[r²SCAN] Mo₆C₅ [P6₃/mmc], (10-11) surface plane: work function = 4.98 eV
[r²SCAN] CaLaSb₂ [R-3m], (11-26) surface plane: work function = 2.82 eV
[r²SCAN] Zr₂CO [P6₃mc], (10-10) surface plane: work function = 3.13 eV
[r²SCAN] Ni₂Sn [P6₃/mmc], (10-12) surface plane, non-spin-polarized: work function = 4.42 eV
[r²SCAN] Ti₄WGe₅Sb₅ [P4/n], (001) surface plane: work function = 4.81 eV
[r2SCAN+rVV10] thorium monosilicide [Cmcm], (111) surface plane: work function = 3.46 eV
[r²SCAN] OsIr2 [Immm], (010) surface: work function = 4.92 eV
[r²SCAN] Ac₃Cu₄Ge₄ [Immm], (013) surface plane: work function = 2.94 eV
[r²SCAN] Lu₂C [P-3m1], (01-13) surface plane: work function = 3.12 eV
[r²SCAN] Sr₅NiPd₂Zn₂ [Pnma], (101) surface plane, alternative slab cut, spin polarization off: work function = 2.50 eV
[r²SCAN] Tb4Zr2N5 [P-3m1], (01-12) surface: work function = 2.74 eV
[r²SCAN] BaCoGaGe₂ [I4mm], (100) surface plane: work function = 3.42 eV
[r²SCAN] pentavanadium trisilicide [I4/mcm], (111) surface plane: work function = 4.40 eV
[r2SCAN+rVV10] K₂NH₂ [C2], (201) surface plane: work function = 2.25 eV
[r²SCAN] CaSc₂O [P4/nmm], (001) surface plane: work function = 2.79 eV
[r²SCAN] orthorhombic dimanganese boride, (012) surface plane: work function = 4.44 eV